DFT results

## tetragonal Ba4LaO4N (space group I4, No. 79), (130) face
r2SCAN results
valence band maximum below the vacuum level: 1.93 eV